Computed values

Task: estimate the r2SCAN result for BaAuZn2Al [I4mm].
Answer: density of states at the Fermi energy including spin-orbit interaction 0.53 per eV per atom

Q: What does r2SCAN give for Ag5S7Si2 [Cc]?
A: The 4d orbital population per Ag atom (occupied states) is 9.8, the Ag 4d-band center vs. EF (occupied states) is -3.07 eV, the 3p orbital population per Si atom (occupied states) is 2.2, the 3p orbital population per S atom (occupied states) is 4.8 and the S 3p-band center vs. EF (occupied states) is -3.05 eV.

Q: What does r2SCAN+rVV10 give for KSSeY [R3m]?
A: The formation energy relative to the convex hull is 5 meV atom⁻¹, the E_coh is 4.89 eV/atom and the density is 3.68 g/cc.

Task: estimate the r2SCAN+rVV10 result for neptunium-237 Mössbauer spectra of Ac2K3NpTe6 [C2/m].
Answer: isomer shift (IS) at the Np site relative to NpAl2 26 mm/s

Task: estimate the r2SCAN result for CuAg4Au4 [I4/mmm].
Answer: density of states at the Fermi energy including spin-orbit interaction 0.25 per eV per atom

Q: What does r2SCAN give for BaPtZn [Pnma]?
A: The lightness in the CIE L*a*b* color space is 76, the CIE a* is 8, the color parameter b* is 9 and the CIE 1976 a,b chroma is 12.

Task: estimate the r2SCAN result for Ga2Pd5Zr [I4/mmm].
Answer: bare plasma frequency ωpl 3.59 eV, √⟨v_F²⟩ 4.75 ×10⁵ m/s, product of resistivity and mean free path 20.7 ×10⁻¹⁶ Ω m², smallest intraband plasma frequency 2.94 eV, maximum plasma frequency 3.87 eV and electrical resistivity times electron mean free path (ρ·λ) for transport along the best axis 18.0 ×10⁻¹⁶ Ω m²

Task: estimate the r2SCAN result for IrLa6Pt2Ru [R3].
Answer: mean Bader basin volume V_Bader of La 27.8 Å3, mean Bader basin volume V_Bader of Ru 33.6 Å3, mean Bader basin volume V_Bader of Ir 35.4 Å3 and mean Bader basin volume V_Bader of Pt 35.8 Å3

Q: What does HSE06 give for CaCrO3 [P-1]?
A: The calculated minimum vertical gap between the valence and conduction bands is 2.07 eV.

Q: What does r2SCAN give for HfMgN2 [I41/amd]?
A: The electron effective mass m* is 0.28 m_0.

Q: What does r2SCAN give for Na3VO4·3H2O [R3]?
A: The electron effective mass m* is 8.60 m_0.

Task: estimate the r2SCAN result for CaGaSi [P63/mmc].
Answer: ε1 at 633 nm 9.0 and imaginary permittivity ε″ at 633 nm 6.1